| formula | system | method | remark | result |
|---|---|---|---|---|
| dissociation of MoO2(NH)Br2* into MoO2Br2* and NH* on Mo/N-terminated β-Mo2N(001) | - | harmonic transition-state theory on rev-vdW-DF2 | this method missed its lab check on barriers | log10 of the rate constant of the forward reaction in s⁻¹ at 200 °C -0.3; log10 of the rate constant of the forward reaction in s⁻¹ at 300 °C 2.1; log10 of the rate constant of the forward reaction in s⁻¹ at 400 °C 3.8; base-10 logarithm of the per-site reverse rate constant in s⁻¹ at 300 °C and unit coverages -9.7 |
| HCN* → CN* + H* on the N-terminated ε-TaN(10-11) surface | - | harmonic transition-state theory on optB88-vdW//rev-vdW-DF2 | the same calculation in rev-vdW-DF2 missed its lab check on barriers | log10 of the rate constant of the forward reaction in s⁻¹ at 200 °C 3.6; log10 of the rate constant of the forward reaction in s⁻¹ at 300 °C 5.3; log10 of the rate constant of the forward reaction in s⁻¹ at 400 °C 6.5; base-10 logarithm of the per-site reverse rate constant in s⁻¹ at 300 °C and unit coverages 4.0; log₁₀ of the surface reaction probability per collision from the gas phase at 300 °C 0.0 |
| the reaction CH3CH2CH2C* → CH3CH2CHC* + H* on Si-terminated C49-TiSi2(021) (axes a < c < b) | - | harmonic transition-state theory on optB88-vdW//rev-vdW-DF2 | the same calculation in rev-vdW-DF2 missed its lab check on barriers | log10 of the rate constant of the forward reaction in s⁻¹ at 200 °C 2.8; log10 of the rate constant of the forward reaction in s⁻¹ at 300 °C 4.5; log10 of the rate constant of the forward reaction in s⁻¹ at 400 °C 5.7; base-10 logarithm of the per-site reverse rate constant in s⁻¹ at 300 °C and unit coverages 6.3 |
| step in which adsorbed CH3C(C)CH2 and adsorbed O react to give adsorbed CH3C(C)CH and adsorbed OH on Mo(110) | - | harmonic transition-state theory on r2SCAN+rVV10//rev-vdW-DF2 | the same calculation in rev-vdW-DF2 missed its lab check on barriers | log10(kf/s⁻¹) at 200 °C, per site at unit coverages 0.1; log10(kf/s⁻¹) at 300 °C, per site at unit coverages 2.4; log10(kf/s⁻¹) at 400 °C, per site at unit coverages 4.0; base-10 logarithm of the per-site reverse rate constant in s⁻¹ at 300 °C and unit coverages 6.4 |
| scission of CH3CH2CH2CH* into CH3CH2CH2C* and H* on γ-TiAl(110) terminated by Al | - | harmonic transition-state theory on optB88-vdW//rev-vdW-DF2 | the same calculation in rev-vdW-DF2 missed its lab check on barriers | log10 of the rate constant of the forward reaction in s⁻¹ at 200 °C 9.8; log10 of the rate constant of the forward reaction in s⁻¹ at 300 °C 10.5; log10 of the rate constant of the forward reaction in s⁻¹ at 400 °C 10.9; base-10 logarithm of the per-site reverse rate constant in s⁻¹ at 300 °C and unit coverages 5.6 |
| AlH2(CH2CHCH2)(ads) → AlH2(ads) + CH2CHCH2(ads) on mixed-terminated (Al/Co) CoAl(110) | - | harmonic transition-state theory on optB88-vdW//rev-vdW-DF2 | the same calculation in rev-vdW-DF2 missed its lab check on barriers | log10 of the rate constant of the forward reaction in s⁻¹ at 200 °C 4.5; log10 of the rate constant of the forward reaction in s⁻¹ at 300 °C 5.6; log10 of the rate constant of the forward reaction in s⁻¹ at 400 °C 6.3; base-10 logarithm of the per-site reverse rate constant in s⁻¹ at 300 °C and unit coverages 5.6; log₁₀ of the surface reaction probability per collision from the gas phase at 300 °C 0.0 |
| reaction CH3CH2C* → CH3CHC* + H* on Si-terminated ZrSi2(021) (axes c < a < b) | - | harmonic transition-state theory on RPBE//rev-vdW-DF2 | - | log10 of the rate constant of the forward reaction in s⁻¹ at 200 °C 3.4; log10 of the rate constant of the forward reaction in s⁻¹ at 300 °C 5.0; log10 of the rate constant of the forward reaction in s⁻¹ at 400 °C 6.1; base-10 logarithm of the per-site reverse rate constant in s⁻¹ at 300 °C and unit coverages 6.7 |
| the reaction SiHOH* → SiOH* + H* on Si-terminated tetragonal MoSi2(112) | - | harmonic transition-state theory on rev-vdW-DF2 | this method missed its lab check on barriers | log10 of the rate constant of the forward reaction in s⁻¹ at 200 °C 5.8; log10 of the rate constant of the forward reaction in s⁻¹ at 300 °C 6.9; log10 of the rate constant of the forward reaction in s⁻¹ at 400 °C 7.8 |
| the reaction NH3* → NH2* + H* on Si-terminated HfSi(210) (axes b < c < a) | - | harmonic transition-state theory on optB88-vdW//rev-vdW-DF2 | the same calculation in rev-vdW-DF2 missed its lab check on barriers | log10 of the rate constant of the forward reaction in s⁻¹ at 200 °C 1.4; log10 of the rate constant of the forward reaction in s⁻¹ at 300 °C 3.3; log10 of the rate constant of the forward reaction in s⁻¹ at 400 °C 4.6; base-10 logarithm of the per-site reverse rate constant in s⁻¹ at 300 °C and unit coverages 5.2; log₁₀ of the surface reaction probability per collision from the gas phase at 300 °C -1.1 |
| the reaction SiHF* → SiH* + F* on Si-terminated MnP-type RhSi(011) (axes b < a < c) | - | harmonic transition-state theory on RPBE//rev-vdW-DF2 | - | log10 of the rate constant of the forward reaction in s⁻¹ at 200 °C 7.2; log10 of the rate constant of the forward reaction in s⁻¹ at 300 °C 8.1; log10 of the rate constant of the forward reaction in s⁻¹ at 400 °C 8.8; base-10 logarithm of the per-site reverse rate constant in s⁻¹ at 300 °C and unit coverages 6.5 |
| Al(Me-amd)(CH3)2* → Al(Me-amd)(CH3)* + CH3* on the Al/Sc-terminated Al3Sc(111) surface | Me-amd: N,N'-dimethylacetamidinate | harmonic transition-state theory on r2SCAN+rVV10//rev-vdW-DF2 | the same calculation in rev-vdW-DF2 missed its lab check on barriers | log10 of the rate constant of the forward reaction in s⁻¹ at 200 °C 8.1; log10 of the rate constant of the forward reaction in s⁻¹ at 300 °C 9.1; log10 of the rate constant of the forward reaction in s⁻¹ at 400 °C 9.8; base-10 logarithm of the per-site reverse rate constant in s⁻¹ at 300 °C and unit coverages 5.1; log₁₀ of the surface reaction probability per collision from the gas phase at 300 °C -0.5 |
| surface decomposition of CH3C(CH3)N* to CH3C(CH2)N* + H* on the Si termination of TaSi2(10-12) | - | harmonic transition-state theory on rev-vdW-DF2 | this method missed its lab check on barriers | log10 of the rate constant of the forward reaction in s⁻¹ at 200 °C 1.8; log10 of the rate constant of the forward reaction in s⁻¹ at 300 °C 3.6; log10 of the rate constant of the forward reaction in s⁻¹ at 400 °C 4.9 |
| Ta(CH3)2Cl* → Ta(CH3)Cl* + CH3* on Al-terminated Al3Ta(110) | - | harmonic transition-state theory on RPBE//rev-vdW-DF2 | the saddle is mainly another motion than the bond's breaking | log10 of the rate constant of the forward reaction in s⁻¹ at 200 °C 9.5; log10 of the rate constant of the forward reaction in s⁻¹ at 300 °C 10.2; log10 of the rate constant of the forward reaction in s⁻¹ at 400 °C 10.7; base-10 logarithm of the per-site reverse rate constant in s⁻¹ at 300 °C and unit coverages 6.5 |
| CH2CH* → CH2C* + H* on the Sc/Si-terminated ScSi(010) surface (lattice constants c < a < b) | - | harmonic transition-state theory on r2SCAN+rVV10//rev-vdW-DF2 | the same calculation in rev-vdW-DF2 missed its lab check on barriers | log10 of the rate constant of the forward reaction in s⁻¹ at 200 °C 4.5; log10 of the rate constant of the forward reaction in s⁻¹ at 300 °C 6.0; log10 of the rate constant of the forward reaction in s⁻¹ at 400 °C 7.1; base-10 logarithm of the per-site reverse rate constant in s⁻¹ at 300 °C and unit coverages 5.9 |
| the reaction C2H6* → C2H5* + H* on Ru(10-15) | - | harmonic transition-state theory on rev-vdW-DF2 | this method missed its lab check on barriers | log10 of the rate constant of the forward reaction in s⁻¹ at 200 °C 9.4; log10 of the rate constant of the forward reaction in s⁻¹ at 300 °C 9.9; log10 of the rate constant of the forward reaction in s⁻¹ at 400 °C 10.2; base-10 logarithm of the per-site reverse rate constant in s⁻¹ at 300 °C and unit coverages 6.1; log₁₀ of the surface reaction probability per collision from the gas phase at 300 °C -0.8 |
| reaction CN* → C* + N* on Si-terminated IrSi(011) (axes b < a < c) | - | harmonic transition-state theory on rev-vdW-DF2 | this method missed its lab check on barriers; the barrier may be too low, as DFT didn't follow the whole path | log10 of the rate constant of the forward reaction in s⁻¹ at 200 °C -18.9; log10 of the rate constant of the forward reaction in s⁻¹ at 300 °C -13.4; log10 of the rate constant of the forward reaction in s⁻¹ at 400 °C -9.5; base-10 logarithm of the per-site reverse rate constant in s⁻¹ at 300 °C and unit coverages 5.0 |